When the Ba2SrS3 (0 0 1) surface (space group No. 71) (13.2 Å film) is calculated with LDA, the computed band gap is 1.9 eV.